DFT results

We ran r2SCAN+SOC on Ca<sub>2</sub>Ta<sub>2</sub>VO<sub>8</sub> (space group C2/c, #15) and found that its magnetic anisotropy energy density is 0.085 MJ/m³ and its magnetocrystalline anisotropy energy is 0.085 meV per magnetic atom.

When Fe<sub>3</sub>B<sub>4</sub> (space group Immm, #71) is calculated with r2SCAN+SOC, the magnetic anisotropy energy density is 0.76 MJ/m³ and the magnetocrystalline anisotropy energy is 0.085 meV per magnetic atom.

When full-Heusler YPd<sub>2</sub>Pb is calculated with r2SCAN meta-GGA, the lowest-energy plasmon is 11.58 eV.

We ran r2SCAN+SOC on CuInZrS<sub>3</sub> (space group Cmcm, #63) (remark: The undoped crystal's own electrons and holes change the coefficient by 10 μV/K or more up to 10¹⁸ per cm³ at 600 K and up to 10¹⁹ at 900 K, and the second set's often at heavier doping and lower temperature too. Those values hang on the gap, and on giving electrons and holes the same relaxation time. r2SCAN usually makes a gap too narrow. HSE06 gives these bands a gap of 1.14 eV) and found that its intrinsic S at T = 300 K (DOS scattering model) is 701 μV K⁻¹.

We ran r2SCAN meta-GGA on ScMgIr<sub>4</sub> (space group F-43m, #216) and found that its V<sub>zz</sub>(Ir) is -20.7 ×10²¹ V/m², its Ir quadrupolar asymmetry parameter η<sub>Q</sub> is 0.00, its Ir NQCC (absolute value) is 409 MHz and its highest-frequency Ir NQR line is 205 MHz.

When TiCoPtCu (space group Pmmm) is calculated with r2SCAN+SOC, the μ<sub>orb</sub> of Ti (spins ∥ c) is -0.013 μB, the μ<sub>orb</sub> of Co (spins ∥ c) is 0.040 μB, the Ti orbital moment for magnetization along the b axis is 0.009 μB and the Co orbital moment for magnetization along the b axis is 0.051 μB.

We ran r2SCAN+SOC on Ti<sub>5</sub>FeSb<sub>2</sub> (space group I4/mcm, #140) and found that its μ<sub>orb</sub> of Fe (spins ∥ c) is 0.037 μB and its m<sub>orb</sub>(Fe) for M ∥ a is 0.038 μB.

We ran r2SCAN+rVV10 on ZnAu2F8 (space group C2/m) and found that its Au NQCC (absolute value) is 411 MHz and its highest-frequency Au NQR line is 206 MHz.